First-principles data

Formula & Symmetry & experiment & Theory & Result \\
\hline
chalcopyrite BeCN$_2$ & - & - & a calculation of effective masses (r2SCAN on HSE06's structure, without spin-orbit coupling) & average hole effective mass 0.72 m0; electron effective mass for density of states calculations 0.39 m0; m*$_e$ along the lightest axis 0.35 m0; effective electron mass m$_n$* in the direction of largest mass 0.49 m0; energy separation to the next conduction band at the CBM 3.85 eV; m*$_{DOS}$,h 0.66 m0 \\
zinc indium selenide & R3m, #160 & - & r2SCAN+rVV10, averaged at 300 K & average hole effective mass 0.75 m0 \\
Tl2Si4O9 & P63/m & - & r2SCAN, averaged at 300 K & average hole effective mass 1.43 m0 \\
InTe & R-3m & InTe (tetragonal, I4/mcm): hole mass = 0.26 m_e, electron mass = 0.09 m_e & a calculation of effective masses (r2SCAN on HSE06's structure, without spin-orbit coupling) & average hole effective mass 0.41 m0; electron effective mass for density of states calculations 0.139 m0; m*$_e$ along the lightest axis 0.136 m0; effective electron mass m$_n$* in the direction of largest mass 0.17 m0; energy separation to the next conduction band at the CBM 1.20 eV; m*$_{DOS}$,h 0.756 m0 \\
AgCdPS$_4$ & I$\bar{4}$, #82 & - & r2SCAN+rVV10, averaged at 300 K & average hole effective mass 0.978 m0 \\
CaSc2O4 & Fd-3m & - & r2SCAN, averaged at 300 K & average hole effective mass 1.88 m0 \\
ZrSnO$_4$ & P2/c, #13 & - & r2SCAN+rVV10, averaged at 300 K & average hole effective mass 2.88 m0 \\
β-Ge3N4 & P63/m & - & r2SCAN, averaged at 300 K & average hole effective mass 3.09 m0 \\
bismuth thiobromide & P4/nmm, #129 & - & r2SCAN+rVV10, averaged at 300 K & average hole effective mass 0.25 m0 \\
Tl$_2$TeO$_6$ & P321, #150 & - & r2SCAN+rVV10, averaged at 300 K & average hole effective mass 2.86 m0 \\
NaMgCd3P3 & Cm & - & r2SCAN, averaged at 300 K & average hole effective mass 0.35 m0 \\
LiBeAs & Pnma & - & a calculation of effective masses (r2SCAN on HSE06+D3's structure, without spin-orbit coupling) & average hole effective mass 0.48 m0; electron effective mass for density of states calculations 2.02 m0; m*$_e$ along the lightest axis 0.36 m0; effective electron mass m$_n$* in the direction of largest mass 0.79 m0; energy separation to the next conduction band at the CBM 0.94 eV; m*$_{DOS}$,h 1.03 m0 \\
rhodium triiodide & P$\bar{1}$, #2 & - & r2SCAN+rVV10, averaged at 300 K & average hole effective mass 4.10 m0 \\
AuLi$_{10}$N$_3$ & #187 & - & r2SCAN+rVV10, averaged at 300 K & average hole effective mass 1.55 m0 \\
LaCd$_2$SbO$_6$ & R3, #146 & - & r2SCAN, averaged at 300 K & average hole effective mass 3.11 m0 \\
AgMgInI$_6$ & R3, #146 & - & r2SCAN, averaged at 300 K & average hole effective mass 2.82 m0 \\
NaGeAs & R3m & - & r2SCAN+rVV10, averaged at 300 K & average hole effective mass 0.39 m0 \\
In$_3$AsSe$_3$ & Cm, #8 & - & r2SCAN+rVV10, averaged at 300 K & average hole effective mass 0.44 m0 \\
BaAl2Te4 & I422 & - & r2SCAN+rVV10, averaged at 300 K & average hole effective mass 0.70 m0 \\
Ba8HfSn7O24 & I4/mmm & - & r2SCAN, averaged at 300 K & average hole effective mass 1.99 m0 \\
NaPb$_4$CuTe$_5$ & I$\bar{4}$, #82 & - & r2SCAN, averaged at 300 K & average hole effective mass 0.456 m0 \\
Ba2PbThO6 & R-3 & - & r2SCAN, averaged at 300 K & average hole effective mass 1.08 m0 \\
NbSeBr & C2/m, #12 & - & r2SCAN+D4, averaged at 300 K & average hole effective mass 1.05 m0 \\
BaMnSbF & P4/nmm, #129 & - & r2SCAN, averaged at 300 K & average hole effective mass 0.63 m0 \\
Ba$_3$Sc$_2$O$_5$Te & P4/mmm, #123 & - & r2SCAN, averaged at 300 K & average hole effective mass 0.788 m0 \\
CaGa2O2Se2 & P-3m1 & - & r2SCAN+rVV10, averaged at 300 K & average hole effective mass 0.85 m0 \\
ZrI2 & R3m & - & r2SCAN+rVV10, averaged at 300 K & average hole effective mass 0.616 m0 \\
Cu$_2$ZrSeS$_2$ & Pmma, #51 & - & r2SCAN, averaged at 300 K & average hole effective mass 0.46 m0 \\
BaCdGeS$_4$ & I$\bar{4}$, #82 & - & r2SCAN, averaged at 300 K & average hole effective mass 1.05 m0 \\
antimony(III) bromide & R3, #146 & - & r2SCAN+D3, averaged at 300 K & average hole effective mass 1.471 m0 \\
RuBi$_4$I$_2$ & I4/m, #87 & - & r2SCAN+rVV10, averaged at 300 K & average hole effective mass 3.46 m0 \\
Sr$_3$PbO$_4$ & R3m, #160 & - & r2SCAN, averaged at 300 K & average hole effective mass 0.37 m0 \\